First-principles data

DFT-PBEsol predicts that (In, Sb) co-doped anatase TiO₂ (1 In_Ti + 1 Sb_Ti in 8 f.u.) (lowest-energy config. found, stress = 0, SG P1, ideal anatase axes, a ≤ b, single domain, const. strain, T = 0 K) (remark: the same calculation in r2SCAN+rVV10 missed its lab check; the cell is polar, so this may be a frozen ferroelectric's response) has a lowest principal static permittivity of 21.5, a middle principal static permittivity of 46.3 and a highest principal static permittivity of 84.6.

ωB97M-V//r²SCAN+rVV10 gives the reaction Ga* + F* + SiCl4(g) → GaCl* + SiFCl3(g) at a top Ga atom (originally bonded to 3 F and 2 O) on β-Ga₂O₃(010) slab with a fluorinated surface holding 11.6 F per nm² (lateral cell area of 1.37 nm²) (remark: not checked against measurements; the surface is metastable, as it has a lower form) a reaction energy of the ligand's uptake of -0.91 eV.

r²SCAN+rVV10 predicts that the reaction MoCl5 → MoCl4* + Cl* at a full inhibitor layer of acetic acid (bound by AcOH + OH* → C2H3O2* + H2O; 6.7 per nm²), less one molecule per cell, on a-HfO₂ with an OH site density of 6.7 sites/nm² (lateral cell area: 1.19 nm²) (remark: an unconfirmed saddle; one patch of a glass that a learned potential made) has a Bader charge of the reacting O atom at the transition state of -1.24 e, a Bader charge of the reacting Hf atom at the transition state of 2.71 e, a Bader charge of the reacting Mo atom at the transition state of 2.22 e and a Bader charge of the reacting Cl atom at the transition state of -0.51 e.

RPBE//rev-vdW-DF2 predicts that MoI₄ (Cmc2₁) (remark: open d shells are described poorly without a U; only collinear orders in a small cell were searched) has a net magnetic moment per formula unit of 0.00 μB and a largest atomic moment of 1.00 μB.

TASK on r²SCAN geometries predicts that tetragonal SnO₂ (P42/mnm) doped with 8.6×10²⁰ cm⁻³ Mo (3.12% of the Sn sites) (periodically doped with neutral impurities, r2SCAN cell parameters from before doping, excluding SOC) (remark: not checked against measurements) has a calculated mean energy of the lowest majority-spin Mo d level in the gap (above the valence band edge) of 1.62 eV, a calculated bottom of the lowest majority-spin Mo d level in the gap (above the valence band edge) of 1.61 eV, a calculated top of the lowest majority-spin Mo d level in the gap (above the valence band edge) of 1.62 eV, a filling of the lowest majority-spin Mo d level in the gap of 100 % and a share on Mo of the lowest majority-spin Mo d level in the gap of 77 %.

r²SCAN ΔSCF on r²SCAN+rVV10 geometries predicts that an N atom (in C6H16NSi; bonded to 2 C and Si) of reacted SiH3(NiPr2) (split into C6H16NSi (on Cu) and H (on Cu)) on bare Cu(111) slab (adsorption density 1.14 nm⁻²) (remark: its lab check passed, but had no case like this; other products may be lower) has a core-level N 1s binding energy (from the Fermi level, calibrated to one measured line) of 397.85 eV.

ωB97M-V//ωB97X-D3(BJ) predicts that CoCl₂(NH₂)⁺ → NH₂⁺ + CoCl₂ (gas phase) (remark: not checked against measurements) has a dissociation energy at 0 K of 2.55 eV.

DFT-PBEsol predicts that the silicon vacancy on the silicon-terminated (211) face of Ta₂Si in the CuAl₂ structure (outermost atoms shifted to the lowest-energy configuration found without enlarging the as-cut cell) (remark: the same calculation in r2SCAN missed its lab check on pure metals' adatoms; this form of the face wouldn't be stable in equilibrium) has a migration barrier (along [-111]) of 1.32 eV, an activation energy of diffusion, formation plus migration (along [-111], stoichiometric crystal at 300 °C) of 1.50 eV, a migration barrier (across [-111]) of 2.59 eV and an activation energy of diffusion, formation plus migration (across [-111], stoichiometric crystal at 300 °C) of 2.77 eV.

RPBE//rev-vdW-DF2 predicts that the reaction 1/2 [RhCl(CO)2]2(g) + 1/10 Si2H6(g) → Rh(s) + 1/5 SiCl2(g) + 2 CO(g) + 3/5 HCl(g) (remark: this method missed its lab check, putting depositions too far uphill) has an electronic reaction energy of 1.64 eV, a reaction free energy with each gas at 1 bar (200 °C) of 0.04 eV, a reaction free energy with each gas at 1 bar (300 °C) of -0.27 eV and a reaction free energy with each gas at 1 bar (400 °C) of -0.57 eV.

DFT-PBEsol gives Co at the [0001] Σ13 (314̄0) symmetric tilt grain boundary in hcp Ru (0.83 nm² per solute atom) (remark: only its sign in r2SCAN was checked against measurements) a Rice-Wang change in the work of separation per solute atom (negative if embrittling) (solute left where the cleavage finds it) of 0.18 eV.

HSE06 ΔSCF gives an In atom (bonded to 3 O at 2.11 to 2.24 Å and 1 Zn at 2.76 Å; 1.6 Å from the defect's centre; 1.4 Å into the amorphous InGa3Zn2O8 from the interface) at an O vacancy (charge 0; 2.5 Å into the amorphous InGa3Zn2O8 from the interface) in a stack of non-crystalline HfO₂ layer over a non-crystalline InGa₃Zn₂O₈ underlayer (remark: atoms' shifts narrowly missed their lab check; one small model of the interface) a core-level In 3d binding-energy shift (relative to the mean line inside the amorphous InGa3Zn2O8 without the defect) of -0.18 eV.

rev-vdW-DF2 gives the surface step HI* + O* → OH* + I* over Al/Co-terminated CoAl(110) (remark: not checked against measurements) a reaction energy (each species adsorbed separately) of -1.61 eV.

scalar-relativistic PBE0 gives the nitrogen–cadmium neutral-atom pair in isolation (lowest state found, E(AB) − E(A) − E(B)) (remark: not checked against measurements) an interaction energy (0.45 Å apart) of 943.1 eV, an interaction energy (0.5 Å apart) of 699.4 eV, an interaction energy (0.6 Å apart) of 386.3 eV, an interaction energy (0.7 Å apart) of 220.1 eV, an interaction energy (0.8 Å apart) of 131.0 eV and an interaction energy (0.9 Å apart) of 80.90 eV.

PBEsol ΔSCF on r²SCAN geometries predicts that a Ti atom (bonded to 2 C at 2.02 Å, 1 O at 2.05 Å and 2 Al at 2.83 to 2.91 Å; bonded to the added O; 2.2 Å into the electrode from the electrode's outer plane) at interstitial O (4.1 Å into the electrode from the electrode's outer plane) in a stack of Ti₃AlC–monoclinic HfO₂–Ti₃AlC junction with all three layers (001)-oriented (remark: atoms' shifts narrowly missed their lab check; one small model of the interface; the stack's own moments are left out) has a core-level Ti 2p binding-energy shift (relative to the same atom without the defect) of 0.27 eV, an initial-state part of the Ti 2p shift (relative to the same atom without the defect) of 0.23 eV and a final-state (screening) part of the Ti 2p shift (relative to the same atom without the defect) of 0.04 eV.

r²SCAN with a full core hole predicts that an O atom (neighbours In at 2.11 Å (which has 6 O), In at 2.12 Å (6 O), In at 2.14 Å (5 O), In at 2.32 Å (6 O); 3.54 Å from the defect) at an O vacancy (charge +2; the missing O was bonded to 3 In; nearest metals In at 1.9 Å, In at 2.2 Å, In at 2.6 Å, In at 3.5 Å and In at 3.7 Å) in amorphous In-Ga-Zn oxide (In:Ga:Zn = 10:1:1) (remark: such values missed their lab check; a learned potential made the glass; the structure isn't a minimum in HSE06; includes a lasting rearrangement of the glass) has a shift of the onset of the O K-edge absorption (relative to the same atom without the defect) of 0.07 eV and a shift of the centroid of the O K-edge absorption (relative to the same atom without the defect) of -0.23 eV.

r²SCAN ΔSCF on r²SCAN+rVV10 geometries predicts that a C atom (bonded to H and 3 C; one of 3 alike) of intact adsorbed Al(iBu)3 on α-cristobalite SiO₂(101) surface with 4.9 single silanol groups per nm² (adsorption density 0.61 nm⁻²) (remark: not checked against measurements) has a core-level C 1s binding-energy shift (relative to C bonded to H and 3 C in gaseous Al(iBu)3) of -0.56 eV, an initial-state part of the C 1s shift (relative to C bonded to H and 3 C in gaseous Al(iBu)3) of -0.06 eV and a final-state (screening) part of the C 1s shift (relative to C bonded to H and 3 C in gaseous Al(iBu)3) of -0.50 eV.